- tetragonal CuSrGe (#109), (110) face, 7.6 Å film: r2SCAN+D3(BJ) E_surf 1.06 J/m^2
- LaPdCuSn2 (P4/nmm), (100) surface, 6.7 Å film: rev-vdW-DF2 (remark: doubtful: it includes the strain energy of another functional's geometry) E_surf 1.11 J/m^2
- tetragonal Au4Ti3 (#139), (100) face, 5.0 Å film: DFT (PBEsol) (remark: doubtful: the cell isn't fully relaxed) E_surf 2.04 J/m^2
- orthorhombic Ag2SrGeS4 (#23), (001) face, 7.6 Å film: hybrid DFT (HSE06) E_surf 0.28 J/m^2
- orthorhombic Co3Si (#59), (100) face, 5.9 Å film: DFT (LDA) (remark: doubtful: it includes the strain energy of another functional's geometry) E_surf 2.93 J/m^2
- orthorhombic gallium vanadate (#63), (110) face, 4.6 Å film: DFT (r2SCAN) E_surf 0.77 J/m^2
- tetragonal In2BaTe4 (#125), (101) face, 13.6 Å film: vdW-DF3-opt2 (remark: doubtful: it includes the strain energy of another functional's geometry) E_surf 0.50 J/m^2
- monoclinic InBi2S4I (#12), (010) face, 5.9 Å film: DFT (LDA) (remark: doubtful: it includes the strain energy of another functional's geometry) E_surf 0.64 J/m^2
- Ag3Te (I4/mmm), (100) surface, 4.3 Å film: DFT (PBEsol) E_surf 0.67 J/m^2
- CdZn4SeTe4 (R3m), (11-20) surface, 6.4 Å film: r2SCAN+SOC (remark: doubtful: it includes the strain energy of another functional's geometry) E_surf 0.30 J/m^2
- rhombohedral AlCu2Co2 (#166), (10-11) face, 8.8 Å film: MACE-MPA-0 (machine-learned potential) E_surf 1.45 J/m^2
- monoclinic Zn2IrY8 (#12), (110) face, 14.5 Å film: hybrid DFT (HSE06) (remark: doubtful: it includes the strain energy of another functional's geometry) E_surf 1.03 J/m^2
- tetragonal ordered Hf1.5Zr0.5Pd (#99), (110) face, 9.3 Å film: optB88-vdW (remark: doubtful: it includes the strain energy of another functional's geometry) E_surf 2.08 J/m^2
- trigonal Ga2In2AsSb3 (#156), (11-20) face, 6.6 Å film: DFT (LDA) (remark: doubtful: it includes the strain energy of another functional's geometry) E_surf 0.48 J/m^2
- tetragonal Al2InTi3 (#123), (110) face, 8.1 Å film: vdW-DF3-opt1 (remark: doubtful: it includes the strain energy of another functional's geometry) E_surf 1.73 J/m^2
- YZn2Ga2 (P4/nmm), (100) surface, 6.1 Å film: r2SCAN+SOC (remark: doubtful: it includes the strain energy of another functional's geometry) E_surf 1.24 J/m^2
- IrP2 (P21/c), (010) surface, 14.5 Å film: PET-OMAD-S (machine-learned potential) E_surf 1.92 J/m^2
- tetragonal ZnCrZr2 (#123), (110) face, 9.2 Å film: r2SCAN+rVV10 (remark: doubtful: the reference from which the result counts may be unsound) E_surf 1.58 J/m^2
- tetragonal Cu8Ge (#139), (100) face, 3.8 Å film: DFT (r2SCAN) E_surf 1.73 J/m^2
- Pd6BBi2 (Fm-3m), (111) surface, 4.8 Å film: DFT (r2SCAN) E_surf 0.84 J/m^2
- monoclinic Sc3AsTe3 (#11), (010) face, 7.9 Å film: MS-PBEl (remark: doubtful: it includes the strain energy of another functional's geometry) E_surf 0.62 J/m^2
- tetragonal TiWTa2C4 (#119), (100) face, 8.8 Å film: hybrid DFT (HSE06) (remark: doubtful: it includes the strain energy of another functional's geometry) E_surf 1.61 J/m^2
- Ba9In4 (I4/m), (101) surface, 16.2 Å film: r2SCAN+SOC (remark: doubtful: it includes the strain energy of another functional's geometry) E_surf 0.38 J/m^2
- tetragonal AgV4S8 (#119), (001) face, 14.4 Å film: DFT (r2SCAN) (remark: doubtful: the reference from which the result counts may be unsound) E_surf -0.38 J/m^2
- BaMg5Ga2 (Immm), (100) surface, 11.2 Å film: DFT (LDA) (remark: doubtful: it includes the strain energy of another functional's geometry) E_surf 0.85 J/m^2
- YV2Al4 (I4/mmm), (101) surface, 8.2 Å film: PET-OMat-S (machine-learned potential) E_surf 1.62 J/m^2
- monoclinic ZnAg2CaF8 (#12), (010) face, 10.3 Å film: vdW-DF3-opt2 (remark: doubtful: it includes the strain energy of another functional's geometry) E_surf 0.40 J/m^2
- Zr3NO (R-3), (0001) surface, 15.6 Å film: DFT (r2SCAN) E_surf 1.79 J/m^2
- monoclinic NbLi2O3 (#12), (010) face, 13.2 Å film: hybrid DFT (HSE06) E_surf 1.68 J/m^2
- monoclinic AgCoLa2 (#11), (010) face, 6.7 Å film: DFT (r2SCAN) E_surf 0.66 J/m^2
- monoclinic Al7Ga5 (#12), (100) face, 19.7 Å film: DFT (r2SCAN) E_surf 0.68 J/m^2
- orthorhombic SnPd2P (#62), (100) face, 13.8 Å film: hybrid DFT (HSE06) (remark: doubtful: it includes the strain energy of another functional's geometry) E_surf 0.98 J/m^2